Compound; Case; Method; Remark; Result
a free-standing (001) film of 4 cation layers cut from tetragonal (P42/nmc) HfO2; indexed on a 3.6 × 3.6 × 5.2 Å cell, with 2 H2O taken up on each face per 25 Å² cell; PBEsol on r²SCAN+rVV10 geometries; "the same calculation in r2SCAN+rVV10 missed its lab check; the film left that phase as it relaxed, and what it became depends on the search"; energy change from the bare film (per H2O taken up, negative if favorable) -1.417 eV
unsupported 3-cation-layer (001) slab cleaved from ferroelectric o-ZrO2 (Pca21); polar axis [001], coverage of 2 H2O per 27 Å² on each face, with 1 H⁺ per 27 Å² shifted from the positive face to the negative face; one-shot HSE06 on r²SCAN+rVV10 orbitals and geometries; "not checked against measurements; rough, as the bare film leaves this phase"; energy change from the bare film (per cell, taking up H2O, negative if favorable) -4.531 eV
unsupported 8-cation-layer (011) slab cleaved from ferroelectric o-Hf0.5Zr0.5O2 (Pca21); P along c, Hf and Zr ordered on alternate planes, adsorption of 1 × (Cl⁻ on the positive side, H⁺ on the negative side) per 37 Å²; PBEsol on r²SCAN+rVV10 geometries; "not checked against measurements; rough, as the bare film leaves this phase"; energy change from the bare film (per pair of charges put on the faces, taking up HCl, negative if favorable) -1.229 eV